{"compound": "Si dangling bond back-bonded to three Si atoms near the SiO2/Si(001) interface (model 3)", "system": "0.8 Å into the Si from interface 2, total charge 0, reaction: Si• + H2O → Si-OH + H", "method": "RPBE", "remark": "one path at one site in one model; the bonds that change differ from those named; the released atom ends up bonded, not free; an end point may not be fully relaxed; not checked against measurements", "energy of the transition state relative to the neutral dangling bond alone and H2O in the gas [eV]": 1.32}